r2SCAN meta-GGA predicts that Ga2LaNiPt [P4/nmm, No. 129] has a N(EF) including spin-orbit coupling of 0.56 per eV per atom.

r2SCAN meta-GGA gives AuNiY [C2/m, No. 12] a N(EF) including spin-orbit coupling of 0.68 per eV per atom.

r2SCAN meta-GGA predicts that AuCrRh2 [P4/mmm, No. 123] has a N(EF) including spin-orbit coupling of 0.81 per eV per atom.

r2SCAN+rVV10 predicts that IrLa4Se3 [Cmmm, No. 65] has a N(EF) including spin-orbit coupling of 0.68 per eV per atom.